Computed values

Ru3 Sn4 (space group R-3m, #166) by DFT (PBEsol) (remark: doubtful) => c-axis lattice parameter 21.67 Å
Co1 Li1 Si1 Zr1 (space group F-43m, #216) by DFT (PBEsol) => bulk elastic modulus 152 GPa
Ag1 In1 Pd1 Zn1 (space group F-43m, #216) by optB88-vdW => electronic DOS in a window of about ±0.2 eV centered on the Fermi energy 0.298 states/eV per atom, average vF 12.00 10⁵ m/s
C1 F1 Gd1 N2 (space group Cmcm, #63), keeping the LaCN2F lattice by MS1 => total magnetic moment per atom 1.40 μB/atom
Ca1 O6 Sn2 Sr1 (space group P4/mmm, #123) by GW (G₀W₀@r2SCAN) => calculated Eg^dir 3.790 eV, median optical transition energy 10.99 eV
Ag2 Cu4 Pt1 (space group Imm2, #44) by DFT (PBEsol) => formation energy 0.04 eV per atom
Hf5VC6 (space group C2/m) by DFT (r2SCAN) => electronic DOS in a window of about ±0.4 eV centered on the Fermi energy 0.252 states/eV per atom
NaNdTa2O6 (space group Fm-3m) by MACE-MPA-0 (machine-learned potential) => atomic volume 12.9 Å³ per atom
Mg2 O3 Zn1 (space group I4/mmm, #139), (100) plane strained biaxially by +0.5% by rigid-ion Morse (force field) => strain energy 0.499 meV atom⁻¹, mean biaxial stress (tension positive) 1.719 GPa
Ba1 Ga2 Hg1 Pt1 (space group I-4m2, #119) by vdW-DF2 (remark: doubtful: it relaxed to a cell whose proportions differ from the given one's by over 8%) => electronic DOS in a window of about ±0.2 eV centered on the Fermi energy 0.554 states/eV per atom
C1 K1 N1 (space group R3m, #160) by DFT (PBEsol) => formation energy -0.19 eV per atom [measured: C1 K1 N1 (Fm-3m): formation enthalpy -113 kJ/mol (298 K)]
MgCd4S4Te (space group R3m), -1.2% uniaxial strain along [0001] by hybrid DFT (HSE06) => calculated band gap 0.91 eV